## pristine Hf-O bond near the interface of a monoclinic HfO2(001) layer on amorphous SiO2, 0.1 Å into the monoclinic HfO2 from interface 2, total charge 0, reaction: among the atoms of Hf-O + H2, a step that breaks Si-O and H-H and forms Si-H, Si-O and O-H
HSE06 results
remark: one path at one site in one model; a more direct path may be much lower; not checked against measurements
energy of the transition state relative to the neutral site alone and H2 in the gas: 2.23 eV